Calculated properties

zinc-blende GaAs in F-43m, Al on Ga's site, neutral by PBEsol (partly with r2SCAN force constants) + T-matrix and Boltzmann transport (remark: the same calculation in r2SCAN missed its lab check) → phononic thermal conductivity at room temperature with 1 × 10¹⁷ defects per cubic centimeter 35.9 W/(m·K), lattice thermal conductivity at room temperature for a defect concentration of 1 × 10¹⁸ cm⁻³ 35.9 W/(m·K), κ_ph (T = 300 K, n_def = 1 × 10¹⁹ cm⁻³) 35.4 W/(m·K), lattice thermal conductivity at room temperature for a defect concentration of 1 × 10²⁰ cm⁻³ 32.1 W/(m·K), 300 K lattice thermal conductivity at a defect density of 1E21 cm-3 20.7 W/(m·K)
diamond-cubic Ge in Fd-3m, #227, C interstitial defect (C_{i}), charge state +1, 1 unpaired electron, free-carrier scattering neglected, defect concentration 1 × 10²⁰ cm⁻³ by HSE06 (partly with r2SCAN force constants) + T-matrix and Boltzmann transport (remark: the same calculation in r2SCAN missed its lab check on dopants that give free carriers; leaves out scattering by the defect's spin or reorientation; rough, as its electronic state depends on the k-points) → κ_L (300 K, massless defect, IFC perturbation only) 37.9 W/(m·K)